| Compound | Space group | Case | Method | Remark | Result |
|---|---|---|---|---|---|
| hexagonal La$_{2}$O$_{3}$ | - | Li in an interstitial position (Li$_{\mathrm{i}}$), growth conditions chosen to minimise the dopant's formation energy, Li chemical potential 0 eV referenced to the element | r2SCAN with HSE06 band edges | a lower state may be missing; not checked against measurements | E$_{f}$(q = +1, E$_{F}$ = E$_{VBM}$) -2.73 eV; defect formation energy at mid-gap -0.08 eV |
| ordered In$_{0.75}$Al$_{0.25}$As | P$\bar{4}$3m, cubic | In-site Mo (Mo$_{\mathrm{In}}$), atomically ordered alloy, growth limit most favourable to defect formation, molybdenum and indium chemical potentials of -0.35 and -0.42 eV, respectively, measured from the elements | r2SCAN+rVV10 with HSE06 band edges | not checked against measurements | E$_{f}$(q = +3, E$_{F}$ = E$_{VBM}$) 2.34 eV; E$_{f}$(q = +1, E$_{F}$ = E$_{VBM}$) 1.57 eV; E$_{f}$(q = 0, E$_{F}$ = E$_{VBM}$) 2.53 eV; E$_{f}$(q = -1, E$_{F}$ = E$_{VBM}$) 4.12 eV; defect formation energy at mid-gap 2.09 eV |
| GeSi3 | P-4m2 | interstitial Pd, an ordered alloy, in the growth that favours it most, with chemical potentials relative to the elements of -1.02 eV for Pd | r2SCAN with HSE06 band edges | a lower state may be missing; the defect may not keep this charge in a larger cell; not checked against measurements | E$_{f}$(q = +2, E$_{F}$ = E$_{VBM}$) 2.46 eV; E$_{f}$(q = +1, E$_{F}$ = E$_{VBM}$) 2.11 eV |
| zinc-blende GaP | - | Ta in an interstitial position (Ta$_{\mathrm{i}}$), growth conditions chosen to minimise the dopant's formation energy, Ta chemical potential -1 eV referenced to the element | r2SCAN with HSE06 band edges | a lower state may be missing; an unsure finite-size correction; not checked against measurements | E$_{f}$(q = +4, E$_{F}$ = E$_{VBM}$) 3.16 eV |
| 2H-MoSe2 | P63/mmc | interstitial N, in the growth that favours it most, with chemical potentials relative to the elements of -1.03 eV for N | r2SCAN+rVV10 with HSE06 band edges | not converged with the cell's size; a lower state may be missing; not checked against measurements | E$_{f}$(q = +1, E$_{F}$ = E$_{VBM}$) 3.34 eV |
| hafnon (HfSiO$_{4}$) | - | P in an interstitial position (P$_{\mathrm{i}}$), growth conditions chosen to minimise the dopant's formation energy, P chemical potential 0 eV referenced to the element | r2SCAN with HSE06 band edges | a lower state may be missing; not checked against measurements | E$_{f}$(q = -4, E$_{F}$ = E$_{VBM}$) 29.13 eV |
| alpha-Si$_{3}$N$_{4}$ | - | Si-site Ta (Ta$_{\mathrm{Si}}$), Wyckoff position 6c, coordinated by 4 N at an average distance of 1.74 Å, most favourable growth conditions, Δμ_Ta = -1.67 eV and Δμ_Si = -1.6 eV relative to the elemental phases | r2SCAN with HSE06 band edges | not checked against measurements | E$_{f}$(q = +1, E$_{F}$ = E$_{VBM}$) -0.73 eV; E$_{f}$(q = 0, E$_{F}$ = E$_{VBM}$) 2.87 eV; E$_{f}$(q = -1, E$_{F}$ = E$_{VBM}$) 7.44 eV; E$_{f}$(q = -2, E$_{F}$ = E$_{VBM}$) 12.90 eV; defect formation energy at mid-gap 2.34 eV |
| 3C-SiC | F$\bar{4}$3m, cubic | C-site H (H$_{\mathrm{C}}$), at the chemical-potential limit giving the lowest formation energy, Δμ(H) = -0.71 eV, Δμ(C) = -0.59 eV (elemental references) | r2SCAN with HSE06 band edges | not checked against measurements | E$_{f}$(q = +2, E$_{F}$ = E$_{VBM}$) 2.00 eV; E$_{f}$(q = +1, E$_{F}$ = E$_{VBM}$) 2.94 eV; E$_{f}$(q = 0, E$_{F}$ = E$_{VBM}$) 5.03 eV; E$_{f}$(q = -1, E$_{F}$ = E$_{VBM}$) 7.77 eV; defect formation energy at mid-gap 4.05 eV |
| ordered Hf$_{0.5}$Zr$_{0.5}$O$_{2}$ | P2$_{1}$, monoclinic | Zr-site C (C$_{\mathrm{Zr}}$), atomically ordered alloy, growth limit most favourable to defect formation, carbon and zirconium chemical potentials of -1.89 and -9.04 eV, respectively, measured from the elements | r2SCAN with HSE06 band edges + a polaron self-interaction correction | not checked against measurements | E$_{f}$(q = +1, E$_{F}$ = E$_{VBM}$) 1.12 eV |
| ZnInGaO4 | R3m | Mg on Ga's site, in the growth that favours it most, with chemical potentials relative to the elements of -4.85 eV for Mg and -3.76 eV for Ga | r2SCAN with HSE06 band edges + a polaron self-interaction correction | not checked against measurements | E$_{f}$(q = 0, E$_{F}$ = E$_{VBM}$) 1.49 eV |
| B-Ta$_{2}$O$_{5}$ | - | Ta-site Mo (Mo$_{\mathrm{Ta}}$), at the chemical-potential limit giving the lowest formation energy, Δμ(Mo) = -1.09 eV, Δμ(Ta) = -4.25 eV (elemental references) | r2SCAN with HSE06 band edges | not checked against measurements | E$_{f}$(q = +1, E$_{F}$ = E$_{VBM}$) -2.26 eV; E$_{f}$(q = 0, E$_{F}$ = E$_{VBM}$) 0.78 eV; E$_{f}$(q = -1, E$_{F}$ = E$_{VBM}$) 4.28 eV; E$_{f}$(q = -2, E$_{F}$ = E$_{VBM}$) 7.94 eV; defect formation energy at mid-gap 0.11 eV |
| tetragonal rutile SnO$_{2}$ | - | Pd in an interstitial position (Pd$_{\mathrm{i}}$), growth conditions chosen to minimise the dopant's formation energy, Pd chemical potential 0 eV referenced to the element | r2SCAN with HSE06 band edges | a lower state may be missing; not checked against measurements | E$_{f}$(q = +2, E$_{F}$ = E$_{VBM}$) -0.37 eV; E$_{f}$(q = +1, E$_{F}$ = E$_{VBM}$) 1.99 eV; defect formation energy at mid-gap 2.48 eV |
| sinoite (Si$_{2}$ON$_{2}$) | - | N-site H (H$_{\mathrm{N}}$), at the chemical-potential limit giving the lowest formation energy, Δμ(H) = -0.71 eV, Δμ(N) = -2.3 eV (elemental references) | r2SCAN with HSE06 band edges | not checked against measurements | E$_{f}$(q = +2, E$_{F}$ = E$_{VBM}$) -0.41 eV; E$_{f}$(q = +1, E$_{F}$ = E$_{VBM}$) 2.03 eV; E$_{f}$(q = 0, E$_{F}$ = E$_{VBM}$) 3.60 eV; E$_{f}$(q = -1, E$_{F}$ = E$_{VBM}$) 8.68 eV; E$_{f}$(q = -2, E$_{F}$ = E$_{VBM}$) 13.62 eV; defect formation energy at mid-gap 3.60 eV |
| cubic diamond (C) | - | substitutional F atom (F$_{\mathrm{C}}$), at the chemical-potential limit giving the lowest formation energy, Δμ(F) = -2.54 eV, Δμ(C) = 0.12 eV (elemental references) | r2SCAN with HSE06 band edges | a lower state may be missing; not checked against measurements | E$_{f}$(q = +1, E$_{F}$ = E$_{VBM}$) 8.19 eV |
| orthorhombic GeSe | - | Se-site N (N$_{\mathrm{Se}}$), at the chemical-potential limit giving the lowest formation energy, Δμ(N) = -1.03 eV, Δμ(Se) = -0.45 eV (elemental references) | r2SCAN+rVV10 with HSE06 band edges | not converged with the cell's size; not checked against measurements | E$_{f}$(q = 0, E$_{F}$ = E$_{VBM}$) 2.41 eV |
| monoclinic ZrO$_{2}$ | - | Zr-site Nb (Nb$_{\mathrm{Zr}}$), at the chemical-potential limit giving the lowest formation energy, Δμ(Nb) = -0.77 eV, Δμ(Zr) = -3.63 eV (elemental references) | r2SCAN with HSE06 band edges | not checked against measurements | E$_{f}$(q = +1, E$_{F}$ = E$_{VBM}$) -3.49 eV; E$_{f}$(q = 0, E$_{F}$ = E$_{VBM}$) 0.43 eV; E$_{f}$(q = -1, E$_{F}$ = E$_{VBM}$) 4.84 eV; defect formation energy at mid-gap -0.89 eV |